Q: What does CCSD(T)//PBE0-D3(BJ) give for the gas-phase reaction ZnH(OiPr) → ZnH(OH) + propene (remark: not checked against measurements)?
A: The enthalpy of activation, ΔH‡, at T = 298 K for one step is 258.1 kJ mol⁻¹.

Task: estimate the harmonic transition-state theory on rev-vdW-DF2 result for Ir(CH₂CHCH₂)(CH₂CHCH)* → Ir(CH₂CHCH₂)* + CH₂CHCH* on Al/Ir-terminated IrAl(110) (remark: this method missed its lab check on barriers).
Answer: base-10 logarithm of the forward reaction rate constant in s⁻¹ at 200 °C 0.5, base-10 logarithm of the forward reaction rate constant in s⁻¹ at 300 °C 2.8, base-10 logarithm of the forward reaction rate constant in s⁻¹ at 400 °C 4.4 and log₁₀(k_−1/s⁻¹), reverse step, per site with θ = 1 for each reacting adsorbate, T = 300 °C 9.8